Calculated properties

r2SCAN gives interstitial sulfur in TiSi (space group Pnma) (most stable position, S coordination: 4 Ti + 4 Si) a shortest S-Ti interatomic distance of 2.23 Å, a shortest S-Si interatomic distance of 2.44 Å and a distance from S to the nearest ideal Ti lattice site of 1.96 Å.